Computed values

Calculations on KLiF2 in R-3m with AFQMC yield a cohesion energy of 3.903 eV atom⁻¹. Experiment gives AlSb (zincblende, F-43m) a cohesive energy of 694 kJ/mol (298 K, atomization enthalpy from thermochemical data). Calculations on tetragonal AlSb (aluminum antimonide) in #136 with AFQMC yield a cohesion energy of 3.402 eV atom⁻¹. Calculations on trigonal ordered MgSe₀.₅Te₀.₅ in #156 with AFQMC yield a cohesion energy of 3.301 eV atom⁻¹. With AFQMC, we obtain for trigonal SrInSnH (strontium indium tin hydride) in #156 a cohesion energy of 2.958 eV atom⁻¹. With AFQMC, we obtain for monoclinic KAlTe₂ (potassium aluminum telluride) in #15 a cohesion energy of 3.239 eV atom⁻¹. With AFQMC, we obtain for PNSe in I212121 a cohesion energy of 3.658 eV atom⁻¹. When CdI2 (phase not stated) is measured, the cohesive energy is 1.82 eV per atom (heats of formation). Calculations on CdI2 in R-3m with AFQMC yield a cohesion energy of 2.019 eV atom⁻¹. As measured, BP (F-43m) has a cohesive energy of 5.2 eV per atom (zincblende). With AFQMC, we obtain for zinc-blende BP in F-43m a cohesion energy of 5.260 eV atom⁻¹.